Calculated properties

Crystal & Space group & System & Method & Surface energy [J/m²] \\
\hline
Li4SbN3 & Ibca & (001) surface & r²SCAN & 1.1 \\